Calculated properties

LDA predicts that Cd substituting for Al (site 6 of 7) in Al7P5As2 (Cm) (1 in 21) (remark: doubtful: it includes the strain energy of another functional's geometry) has a substitution energy of 2.06 eV.